| Formula | Space group | Functional | Hole effective mass (harmonic mean over directions) [mₑ] |
|---|---|---|---|
| monoclinic SnPt2S6 | C2/m | MGGAC | 1.192 |